DFT results

r²SCAN+D3(BJ) predicts that TiW2Sb (space group P42/mmc) has an E$_{form}$ of 0.00 eV per atom.